Crystal; Symmetry; System; Functional; Result
Th5Pb3O4; P4/mmm; -; r2SCAN; "theoretical density 11.19 g cm⁻³; ΔE vs. competing phases 41 meV per atom; cohesive energy 6.43 eV atom⁻¹; D(EF) 0.38 per eV per atom"
ZnSc2O4; Fd-3m; temperature: 300, mass of: Zn, mass: 200.0; Boltzmann equation in r²SCAN, with Zn's mass set to 200; "share of κ_lat due to interband phonon tunnelling at room temperature (r2SCAN, Boltzmann equation, mass substitution on one element) 5.69 %; 4-phonon to total scattering rate ratio τ_4ph⁻¹/τ_tot⁻¹ for heat-carrying modes with one element's mass rescaled (phonon BTE, r2SCAN, 300 K) 4.4 %; Λ50 at room temperature (phonon BTE, r2SCAN, mass of one element changed) 36.6 nm; κph,a (300 K, r2SCAN BTE, modified mass for one atomic species) 11.85 W/m·K; κl,b (300 K, BTE, r2SCAN, mass substitution on one element) 11.85 W/m·K; phonon thermal conductivity in the c direction at room temperature from the BTE with r2SCAN force constants and one element assigned a different mass 11.85 W/m·K"
Cu2S; P43212; temperature: 300; Boltzmann equation in PET-MAD, on a structure that the potential relaxed and DFT didn't; average fractional linewidth Γ/ω at room temperature from the phonon BTE with an ML potential 6.34 %
Mg2Te13; C2; -; r²SCAN+rVV10; calculated E_gap 0.69 eV
Mg4Cu4InSn3; P-43m; -; r²SCAN, from the optical spectrum; Drude plasma frequency 5.75 eV
Ba3Y2Ge2Se4; R-3m; -; r²SCAN+rVV10; formation energy -1.81 eV atom⁻¹
Ge4Te3Se; R3m; -; HSE06; calculated E_gap 0.75 eV
Si3O6S; Cm; -; r²SCAN+rVV10; atomic volume 19.7 Å3/atom
IrMnMg2O6; R3; -; r2SCAN; "modulus of elasticity in shear 90 GPa; E 235 GPa"
AlGeAs; P3m1; -; r2SCAN; incompressibility 73 GPa
InNb4Zr2; P4/nmm; -; r²SCAN+rVV10; incompressibility 135 GPa
Zr2Sc2MgN5; Immm; spin-orbit: if heavy; r2SCAN; r2SCAN square-wire resistivity ρ (w = 8 nm, T = 300 K, any SOC correction included) 35.8 micro-ohm cm
InTaO2F4; P21/c; -; HSE06; total magnetic moment per atom 0.00 μB/atom
YLu5N6; C2/m; -; r2SCAN; formation energy -2.04 eV atom⁻¹
Ta2SnMg2O9; Cc; -; HSE06; formation energy -2.64 eV atom⁻¹
MoPb2O4; P-421c; -; r²SCAN+U; "modulus of elasticity in shear 22 GPa; E 57 GPa"
Ta2Ca3O8; I41/a; -; r2SCAN; "theoretical density 5.93 g cm⁻³; ΔE vs. competing phases 25 meV per atom; cohesive energy 6.76 eV atom⁻¹"
MoK3O4; P21/m; -; r²SCAN+U; formation energy -1.95 eV atom⁻¹
BeGeN2; P-42c; -; r2SCAN; "modulus of elasticity in shear 156 GPa; E 377 GPa"
Zn3MgTe4; I-42m; -; perturbation theory (r²SCAN); clamped-ion permittivity ε∞ used for AMSET transport calculations 7.0
CaPr2YZn2; P21/m; (210) surface; r2SCAN; γ_surf 0.94 J/m^2
Sn9Ga; I-4; (301) slab; r2SCAN; γ_surf 0.67 J/m^2
Ga5Au3Sc2; Cmc21; -; PBEsol; "electrical resistivity due to phonon scattering at room temperature along the least resistive direction 18.73 micro-ohm cm; ratio of the largest to the smallest principal resistivity 3.91; ρph(77 K) from Ziman's resistivity formula 6.53 micro-ohm cm; phonon-limited (1/ρ)(dρ/dT) at room temperature 0.352 % per K; Drude scattering time τ at room temperature 11.9 fs; PBEsol plasma energy 3.44 eV"
Ru4MoNb3Li3Ge4; Cm; -; HSE06; formation energy -0.53 eV atom⁻¹